First-principles data

GGA-PBEsol run on intermetallic ScZrRuAu (P4mm, No. 99), at the lattice parameters of ScZrRuRh finished: theoretical band gap Eg = 0.00 eV
r2SCAN+D3(BJ) run on Al3PAsSb (C222_1, No. 20), pressure: 1.5 GPa finished: theoretical lowest direct band-gap energy E_dir = 1.509 eV